{"formula": "zirconium(IV) oxide", "sg": "C2/m", "case": "(010) slab, 11.8 Å thick layer", "experimental value": "ZrO2 (phase not stated): electron affinity = 2.07 eV", "xc": "r2SCAN+D3(BJ)-ATM", "electron affinity χ [eV]": 2.41}
{"formula": "SrPdF6", "sg": "R-3m", "case": "(11-20) surface, 10.9 Å film", "xc": "r2SCAN+rVV10", "electron affinity χ [eV]": 6.71}
{"formula": "cesium dibromoiodate(I)", "sg": "R-3m", "case": "(10-10) slab, 3.7 Å thick layer", "xc": "HSE06", "remark": "doubtful: a label or description may not fit the structure that was computed", "electron affinity χ [eV]": 3.48}
{"formula": "Th2N2S", "sg": "P-3m1", "case": "(11-20) slab, 15.9 Å thick layer", "xc": "r2SCAN+SOC", "electron affinity χ [eV]": 1.98}
{"formula": "Sn4TiS5Se5", "case": "2D sheet", "xc": "HSE06", "electron affinity χ [eV]": 5.47}
{"formula": "HfCu2BaSe4", "sg": "I222", "case": "(001) slab, 4.2 Å thick layer", "xc": "HISS", "electron affinity χ [eV]": 2.78}
{"formula": "HgSn2S3", "sg": "I4/mmm", "case": "(100) slab, 3.9 Å thick layer", "xc": "PBEsol", "electron affinity χ [eV]": 4.31}
{"formula": "ZnSnS2", "case": "2D sheet", "xc": "AM05", "remark": "doubtful", "electron affinity χ [eV]": 3.91}
{"formula": "GeSi2", "sg": "I41/amd", "case": "(001) slab, H-terminated 12.4 Å slab", "xc": "HSE06", "electron affinity χ [eV]": 3.66}
{"formula": "RhCoF6", "sg": "R-3", "case": "(11-20) slab, 5.0 Å thick layer", "xc": "r2SCAN+rVV10", "electron affinity χ [eV]": 7.36}
{"formula": "PtTeSe4", "case": "2D sheet", "xc": "HSE06", "electron affinity χ [eV]": 4.32}
{"formula": "diindium pentatelluride", "sg": "C2/m", "case": "2D sheet, layer number N = 1", "xc": "LDA", "electron affinity χ [eV]": 4.09}